Crystal; Space group; Case; measured; Functional; Remark; Result
Mn3RhN; Pm-3m; -; -; LDA; without LO-TO splitting; highest zone-center phonon 620 cm⁻¹
LiCr2Ga3O8; R3m, No. 160; -; -; PBE+U; -; largest spin moment on one atom 2.970 μB
Bi2RuLaO6; R3, No. 146; -; -; WC; doubtful: it includes the strain energy of another functional's geometry; formation energy -1.6 eV per atom
In3Sc2AlN6; P31m, No. 157; -; -; GGA-PBE; -; formation energy -0.7 eV per atom
ordered Sn0.875Si0.125; P3m1, No. 156; (0001) biaxial strain, ε = -0.75%; -; r²SCAN; -; strain normal to the (0001) plane 0.316 %
KGdSeTe; R3m; -; -; MACE-MPA-0+D3(BJ) (machine-learned potential); -; "shear modulus (Hill average) 21.07 GPa; Young's modulus (Hill average) 51.85 GPa; elastic constant C11 66.95 GPa; elastic constant C12 15.45 GPa; elastic constant C13 18.89 GPa; elastic constant C33 49.62 GPa"
AgBiBr4; P2/m; at 1 GPa; -; PET-OMat-S (machine-learned potential); -; volume 32 Å³ per atom
WS2; -; sheet; -; HSEsol; -; ionization energy 6.2 eV
RbNaH2O2; Pm, No. 6; -1% [001] uniaxial strain; -; HSE06@PBE; -; theoretical smallest direct gap 4.351 eV
rock-salt ZrAs; -; +1.5% biaxial strain parallel to (001), zero out-of-plane strain; -; r²SCAN; -; "density of states within about 0.2 eV of the Fermi level 0.518 states/eV per atom; mean Fermi velocity 7.224 10⁵ m/s"
PbBr2; Cmce; -0.5% biaxial strain in the (001) plane; unstrained PbBr2 (Pnma): band gap = 4.23 eV (from exciton spectrum); GW (G₀W₀@LDA); -; theoretical band gap 3.8 eV
Mo3SnS4Se4; Pmm2, No. 25; -; -; PBE+D3(BJ); -; "lattice constant a 3.244 Å; lattice constant b 12.37 Å; lattice constant c 5.961 Å; density 5.907 g/cm³; mean distance to the nearest neighbour 2.471 Å; shortest distance from Se to its first shell of neighbours 2.538 Å"